PBEsol on HSE06 geometries predicts that the Hf_La–Hf_La center in hexagonal La2O3 (charge -1, spin 1/2, about C1 symmetry, nucleus: La with 7 O at 2.31 to 2.79 Å, 3.84 Å from the atom with the most spin) (remark: this charge is never the stable one; the cell is far too small for this state; the isotropic part lacks core polarization) has a ¹³⁹La Fermi contact hyperfine coupling of 22.8 MHz and an anisotropic ¹³⁹La hyperfine coupling constant b (A∥ = a + 2b) of -0.32 MHz.